Simulation summary

iodine transfer from adsorbed SiClI to the Si-terminated (10$\bar{1}$1) surface of hexagonal MoSi$_{2}$ to form adsorbed SiCl by harmonic transition-state theory on RPBE//rev-vdW-DF2 (remark: the surface itself rearranges; the saddle has no imaginary mode on a rigid slab; the barrier may be too low, as DFT didn't follow the whole path) → log₁₀ of the forward rate constant k$_{f}$ (s⁻¹) at 200 °C 10.2, log₁₀ of the forward rate constant k$_{f}$ (s⁻¹) at 300 °C 10.6, log₁₀ of the forward rate constant k$_{f}$ (s⁻¹) at 400 °C 10.9, log10 of the reverse rate constant in s⁻¹ at 300 °C, per site at unit coverages 5.8
C-type yttrium sesquioxide, $\mathrm{P_{i}}$ center by DFT-r2SCAN → Bader charge of the P atom in charge state +5 3.87 e, Bader charge of the P atom in charge state +3 2.29 e, Bader charge of the P atom in charge state +1 0.80 e, Bader charge of the P atom in charge state -1 -0.48 e, Bader charge of the P atom in charge state -3 -1.75 e
H-covered Si(111), reaction SiHSiH3(g) + H* → SiH2(SiH3)* (insertion in a surface bond) at a surface Si atom, surface supercell of 1.15 nm² by r2SCAN+rVV10 → new Si-Si bond length in the product 2.35 Å, Si–H distance for the bond formed in the reaction, in the product 1.49 Å
amorphous SiO2 with 4.1 OH per nm², reaction Mo(cht)(CO)3 → Mo(cht)(CO)2* + CO (Mo(cht)(CO)3 = tricarbonyl(cycloheptatriene)molybdenum) at a full inhibitor layer of trimethoxy(propyl)silane (bound by Si(nPr)(OMe)3 + H* → SiC5H13O2* + CH4O; 2.8 per nm²), less one molecule per cell,, 1.45 nm² cell by optB88-vdW//r2SCAN+rVV10 (remark: not checked against measurements; one patch of a glass that a learned potential made; the slab has a lower form) → adsorbed-product state energy with respect to the isolated reactants 0.11 eV, overall reaction energy, separated reactants to separated products 0.51 eV
missing oxygen atom in amorphous In-Ga-Zn oxide with In, Ga and Zn in the atomic ratio 2:1:1, sample-averaged, E$_{F}$ = CBM, ½O$_{2}$ reference by DFT-r2SCAN (remark: a learned potential made the glass; not checked against measurements) → combined formation (lowest) and long-range migration energy, E$_{f}$ + E$_{b}$, in the +2 charge state 2.94 eV
surface reaction cyclo[CCCH$_{2}$CHCHCCHCH](ads) → cyclo[CCCH$_{2}$CHCCCHCH](ads) + H(ads) on IrAl(110) with mixed Al/Ir termination by harmonic transition-state theory on r2SCAN+rVV10//rev-vdW-DF2 (remark: the same calculation in rev-vdW-DF2 missed its lab check on barriers) → log₁₀ of the forward rate constant k$_{f}$ (s⁻¹) at 200 °C 2.9, log₁₀ of the forward rate constant k$_{f}$ (s⁻¹) at 300 °C 4.7, log₁₀ of the forward rate constant k$_{f}$ (s⁻¹) at 400 °C 6.1, log10 of the reverse rate constant in s⁻¹ at 300 °C, per site at unit coverages -0.6
reaction TiCl4* + Si* → TiCl3* + SiCl* on Si-terminated C49-TiSi2(021) (axes a < c < b) by harmonic transition-state theory on RPBE//rev-vdW-DF2 (remark: the surface itself rearranges; the barrier may be too low, as DFT didn't follow the whole path; DFT didn't follow the whole path) → log10 of the reverse rate constant in s⁻¹ at 300 °C, per site at unit coverages 3.5
gaseous W(NH2)2, name: diamidotungsten by B2GP-PLYP-D3(BJ)//ωB97X-D3(BJ) (remark: a ground state's spin is unsure) → triplet–quintet electronic energy gap, E(triplet) − E(quintet) 0.03 eV
gaseous TeH(NHtBu) by PBE0-D3(BJ) → Te-H bond distance, center to ligand 1.675 Å, Te-N bond distance, center to ligand 2.014 Å, central Te atomic charge from intrinsic atomic orbitals 0.32 e, Bader charge of the central Te atom 0.66 e
gaseous WHCl4, name: tetrachlorohydridotungsten by r2SCAN-D4//ωB97X-D3(BJ) (remark: not checked against measurements) → IE_v 8.11 eV, adiabatic ionization energy 7.94 eV, vertical electron affinity 2.25 eV, adiabatic electron affinity (AEA) 2.91 eV, vertical detachment energy (VDE) of the anion 3.30 eV
surface reaction CH$_{2}$NH_ads → CH$_{2}$N_ads + H_ads on single-crystal W(110) by RPBE//rev-vdW-DF2 → activation barrier relative to the adsorbed reactant 1.00 eV, E$_{TS}$ relative to the gas-phase reactant -0.95 eV
the gas-phase dissociative ionization e⁻ + 1-C4F8 → CF3CFCFCF2⁺ + F + 2 e⁻, parent molecule: octafluoro-1-butene by B2GP-PLYP-D3(BJ)//ωB97X-D3(BJ) (remark: this method's mean absolute error is over its lab check's limit) → E$_{th}$ (thermochemical, 0 K) 12.82 eV